## C-type Y₂O₃, point defect Sn_Y, charge 0, spin 1/2, on the Y site with 6 O at a mean 2.28 Å, about S6 symmetry, nucleus: Y with 6 O at 2.25 to 2.33 Å, 4.0 Å from the atom with the most spin, mean of 6 alike
r²SCAN on HSE06 geometries results
remark: this charge is never the stable one
∫(ρ↑ − ρ↓) dV over the atom's Voronoi cell: 0.004 electrons

## SiH₂I₂* → SiH₂I* + I* step on Si-terminated Mo₃Si(110) at a N(CH₃)₂ precoverage of 3.7 nm⁻², periodic surface cell of 1.35 square nanometres
harmonic transition-state theory on r²SCAN+rVV10//rev-vdW-DF2 results
remark: the same calculation in rev-vdW-DF2 missed its lab check on clean surfaces' barriers; the layer rearranges into a higher form than its reference, and a lower one may exist; the search may have missed a lower arrangement of the layer
log10 kf(200 °C) in s⁻¹: 11.4
log10 kf(300 °C) in s⁻¹: 11.6
log10 kf(400 °C) in s⁻¹: 11.7
log10 kb (s⁻¹ per site, unit coverages) at 300 °C: 7.9